Calculated properties

tetragonal ordered Zr<sub>0.75</sub>Ti<sub>0.25</sub>O<sub>2</sub> (No. 121), H interstitial (H<sub>i</sub>), in the growth that favours it most / r2SCAN with HSE06 band edges / formation energy with Fermi level in mid gap: 0.81 eV
WC-type TaN, Sb as a dilute alloying solute / r2SCAN meta-GGA (remark: it replaces Ta) / heat of solution at saturation: 4.52 eV / change of volume: 4.9 Å³ per solute atom